Calculated properties

NiCl2(10-14) slab, reaction Ni* + Cl* + CF3COOH(g) → Ni(CF3COO)* + HCl(g) at a top Ni atom (originally bonded to 5 Cl), periodic surface cell, 1.44 nm² in area
functional: r²SCAN+rVV10
remark: not checked against measurements
reaction energy of the ligand's uptake: 0.26 eV

bare W(110), reaction C4H9* + NH3 → C4H10 + NH2* at a full inhibitor layer of butanethiol (bound by BuSH → C4H9* + S* + ½ H2; 2.7 per nm²), 1.48 nm² cell
functional: optB88-vdW//r²SCAN+rVV10
remark: r2SCAN+rVV10 missed its lab check on layers' densities and losses; includes a rearrangement of the surface
reaction barrier from the adsorbed state: 0.90 eV